First-principles data

## (N2H6)Br2·2H2O in P2_1/c
r2SCAN+rVV10 results
mean Bader charge (N): -0.84 e
mean Bader charge (H): 0.56 e
mean Bader charge (O): -1.24 e
mean Bader charge (Br): -0.73 e

## Rb2LiMnH6 in P-3m1
r2SCAN results
mean Bader charge (Rb): 0.81 e
mean Bader charge (Li): 0.86 e
mean Bader charge (Mn): 0.91 e
mean Bader charge (H): -0.57 e